Computed values

Hf₂Si₂O₅N₂ in non-crystalline form, reaction Hf-O + NH3 → Hf-NH2 + H-O of one molecule with one Hf-O bond, for cleavage of one typical 2.03 Å bond between the attacked Hf center with 5 O and 1 N ligands and a leaving O shared by 1 Si and 2 Hf at 84 and 131 degrees to that bond by rev-vdW-DF2 on r2SCAN+rVV10 geometries (remark: the same calculation in r2SCAN+rVV10 missed its lab check on reaction energies; a learned potential made the glass; other bonds change too; the search is unsure in glasses with a metal; the attacked bond doesn't fully break) => reaction energy ΔE referenced to the isolated molecule and the bare glass, negative if favorable 1.41 eV
Nb_4 cluster on the clean wurtzite ZnO(101̄0) surface, without surface reaction by HSE06+D3(BJ)//r2SCAN+rVV10 (remark: the same calculation in r2SCAN+rVV10 missed its lab check; rests on an intact structure that is metastable against reacting with the surface; the program warned about an electronic state; the flat form isn't level) => energy of the heaped or upright form relative to the flat-lying form 1.01 eV
CHC(O)CHCC adsorbed on Al/Ru-terminated RuAl(110) by rev-vdW-DF2 => net atoms-in-molecules (AIM) charge of the adsorbate -2.41 e, change in work function due to adsorption of one adsorbate per 1.01 nm² -0.17 eV, largest harmonic frequency of the adsorbed species 3049 cm-1
wurtzite AlN (space group P63mc), Li on Al's site next to Zn on Al's site, in its lowest form at each charge by DFT-HSE06 (remark: the spin is unsure; not checked against measurements) => lowest principal value of the force dipole tensor at defect charge q = 0 (positive when it dilates the crystal) 7.7 eV, intermediate eigenvalue of the elastic dipole tensor in charge state 0 (positive for lattice expansion) 12.4 eV, P_1 in the 0 charge state (elastic dipole principal values ordered P_1 ≥ P_2 ≥ P_3, positive for dilatation of the crystal) 13.1 eV
iridium monosilicide (space group Pnma, #62), W diffusing by the vacancy mechanism, at an Ir lattice site with a paired Ir vacancy, cell axes ordered b < a < c, rich limits bounded by the pure elements or by spontaneously forming vacancies, no competing compounds included by DFT-r2SCAN (remark: this method missed its lab check; a lower path may be missing; diffusion in real samples may be far faster) => activation energy of diffusion with equilibrium vacancies, Ir-rich 4.78 eV, activation energy of diffusion with equilibrium vacancies, Si-rich 3.32 eV
non-crystalline In–Ga–Zn oxide with [In]:[Ga]:[Zn] = 2:1:1, O atom (neighbours Zn at 1.90 Å (which has 4 O), Zn at 1.96 Å (4 O), Zn at 1.97 Å (3 O), In at 2.19 Å (6 O); H at 2.14 Å; 2.02 Å from the defect) at an O vacancy with one H 3.1 Å away (charge -1; as H on metal; the missing O was bonded to 1 Ga and 2 Zn; the metals nearest to the vacant site are Zn at 1.6 Å, Ga at 1.6 Å, Zn at 2.2 Å, Zn at 2.6 Å and In at 3.3 Å) by DFT-r2SCAN (remark: not checked against measurements; a learned potential made the glass; the structure isn't a minimum in HSE06; it may ionize in a larger cell; metals trap two of the electrons, and in HSE06 such forms are almost never as stable as charge +1; without the cell's charged background, about 0.2 eV higher per unit of positive charge; with the core hole its sign may differ) => O 1s binding energy shift without final-state effects, relative to the O average in the defect-free film -0.42 eV, initial-state ΔBE(O 1s) vs. the same atom without the defect -0.47 eV
ZrSiO4 (space group I41/amd), Al on Si's site next to N on O's site, charge +3, spin 1/2, about C1 symmetry, nucleus: Al with 4 O at 1.70 to 1.81 Å, part of the defect, 2.94 Å from the atom with the most spin by r2SCAN on HSE06 geometries => quadrupole coupling constant C_Q(²⁷Al) -12.9 MHz, net unpaired spin inside the atomic Voronoi polyhedron 0.000 electrons
(CH₃)₃CNH₂* → CH₃C(CH₂)(CH₃)NH₂* + H* on Co(0001) by harmonic transition-state theory on RPBE//rev-vdW-DF2 => base-10 logarithm of the forward reaction rate constant in s⁻¹ at 200 °C 1.4, base-10 logarithm of the forward reaction rate constant in s⁻¹ at 300 °C 3.3, base-10 logarithm of the forward reaction rate constant in s⁻¹ at 400 °C 4.7, lg(k_rev/s⁻¹) at 300 °C, site-normalised, unit coverages 7.7, log10 of the reactive sticking probability at 300 °C -13.4
amorphous GaZnO_x (Ga/Zn = 5/1), O atom (bonded to 2 Ga; 2.83 Å from the defect) at interstitial H (charge -1; as H on metal; nearest metals Ga at 1.5 Å, Ga at 2.7 Å, Ga at 2.8 Å, Ga at 3.2 Å and Zn at 3.4 Å) by DFT-r2SCAN (remark: not checked against measurements; a learned potential made the glass; usually not the lowest form at this charge; without the cell's charged background, about 0.2 eV higher per unit of positive charge; with the core hole its sign may differ) => O 1s binding energy shift without final-state effects, relative to the O average in the defect-free film -0.95 eV, initial-state ΔBE(O 1s) vs. the same atom without the defect 0.03 eV
fluorinated m-ZrO₂(1̄11) with 18.0 F/nm², reaction Zr(dmae)2* + 2 F* → Zr vacancy + ZrF2(dmae)2(g) (dmae = 2-dimethylaminoethoxide) at a top Zr atom (originally bonded to 6 F; already out on the surface, 6.4 Å from its lattice site), 1.33 nm² supercell with the surface rebuilt by HSE06-D3(BJ)//r2SCAN+rVV10 (remark: not checked against measurements; includes a rearrangement of the surface; the surface has many rebuilt forms, and lower ones may exist; the surface is metastable, as it has a lower form) => etch product desorption energy 3.99 eV
Ge(111) with a single hydrogen atom chemisorbed on each first-layer germanium atom, etch step (*Ge)3GeCl + HCl(g) → (*Ge)2GeCl2 + *GeH (HCl breaking the Ge-Ge back bond), cell area 1.25 nm² by rev-vdW-DF2//r2SCAN+rVV10 (remark: r2SCAN+rVV10 missed its lab check on barriers) => intrinsic activation barrier (referenced to the adsorbed reactants) 1.91 eV, E(TS) − E(separated reactants) 1.67 eV, activation energy of the reverse reaction 1.19 eV
amorphous GaZnO_x (Ga/Zn = 1/2), O atom (bonded to 1 Ga and 3 Zn; 3.25 Å from the defect) at an O vacancy holding one H (charge -1; as H on metal; the missing O was bonded to 4 Zn; nearest metals Zn at 1.7 Å, Zn at 2.0 Å, Zn at 2.3 Å, Zn at 2.7 Å and Zn at 3.3 Å) by LAK on r2SCAN geometries (remark: such values missed their lab check; a learned potential made the glass; it may ionize in a larger cell; metals trap two of the electrons, and in HSE06 such forms are almost never as stable as charge +1; includes a lasting rearrangement of the glass) => NQCC C_Q for ¹⁷O -3.21 MHz